Computed values

gas-phase ligand exchange between Co(CH<sub>2</sub>CHCH<sub>2</sub>)(CO)<sub>3</sub> and SiCl<sub>4</sub> to form CoCl(CO)<sub>3</sub> and SiCl<sub>3</sub>CH<sub>2</sub>CHCH<sub>2</sub> by PW6B95-D3(BJ)//ωB97X-D3(BJ) (remark: not checked against measurements) -> TS enthalpy at 298 K relative to separated reactants (singlet pathway, step 1 of 2) 155.4 kJ mol⁻¹